DFT results

| Compound | Symmetry | Theory | Remark | Result | measured |
|---|---|---|---|---|---|
| tetragonal TlInTe$_{2}$ | - | HSE06 | - | calculated bandgap energy 1.15 eV | band gap 0.86 eV (indirect) |
| CaTe(100) covered by Sc$_{2}$Se$_{3}$(001) | - | r²SCAN+rVV10 with HSE06 band edges | - | valence band offset ΔE$_{v}$ (positive if lower in CaTe) -0.00699 eV; conduction band offset ΔE$_{c}$ (positive if lower in CaTe) -0.782 eV | - |
| Pm-3m PrMg(100) on Pmn21 Cu2MgSiS4(010) | - | r²SCAN+rVV10 with HSE06 band edges | this method failed a lab check: a barrier's change between two metals on one substrate; 4f levels left out | electron injection barrier 0.963 eV; hole injection barrier 2.14 eV | - |
| film of K(110) on rhombohedral MoS$_{2}$(0001) | - | r²SCAN+rVV10 | this method failed a lab check: work of separation | work per unit area to separate the interface into two free surfaces 0.684 J/m^2 | - |
| AlB2-type MnB2 | P6/mmm | r2SCAN | - | magnetic moment per atom 0.00 μB per atom | saturation moment per atom 0.0833 μB (AlB2 type, bulk magnetic measurements) |
| P63/m AcBr3(10-10) on F-43m AlAs(111)A | - | r²SCAN+rVV10 | - | work per unit area to separate the interface into two free surfaces 0.240 J/m^2; shortest nearest-neighbor distance across the interface 2.53 Å; interface dipole 0.447 eV | - |
| InAlAs$_{2}$(001) contacted by Tm | - | r2SCAN | - | energy per unit interface area -2.95 J/m^2 | - |
| Li$_{2}$S(110) covered by Sr$_{3}$Ti$_{2}$O$_{7}$(001) | - | r²SCAN+rVV10 with HSE06 band edges | - | valence band offset ΔE$_{v}$ (positive if lower in Li$_{2}$S) -0.740 eV; conduction band offset ΔE$_{c}$ (positive if lower in Li$_{2}$S) -1.61 eV | - |